Computed values

GaBiO3 (Pnma, orthorhombic) by SevenNet-0 (machine-learned potential) (remark: without LO-TO splitting) → highest Γ-point phonon frequency 616 1/cm
Al6CuRu3 (Amm2, orthorhombic), neutral Al antisite on the Ru site (next to 9 Al, 4 Cu and 1 Ru), 30-atom simulation cell, with respect to the elemental phases by vdW-DF3-opt2 (remark: doubtful: it includes the strain energy of another functional's geometry) → energy of formation 1.58 eV
Mg2SrH6 (P-31m, trigonal), (11-20)-oriented surface, 10.2-Å-thick slab by HSE → film thickness (nucleus to nucleus) 9.399 Å, closest atom–atom distance 1.798 Å
Hf2Ta3Ge4 (P21/c), neutral Ge-on-Ta antisite (14-fold site), 36-atom cell by r²SCAN → mean radial shift ⟨Δr⟩ of the defect's first neighbours (negative if inward) 0.023 Å, maximum atomic displacement in the host lattice 0.049 Å